First-principles data

V2RuAg [I-4m2] was studied in r2SCAN, where its magnetization M equals 0.0 μ_B/atom.